Simulation summary

GGA-PBEsol gives FeNiGe (P63/mmc) (remark: not the ground state) a volume of 11.6 Å³ per atom. GGA-PBEsol predicts that Ga4 In1 P2 Sb3 (No. 160) has a volume of 26.2 Å³ per atom.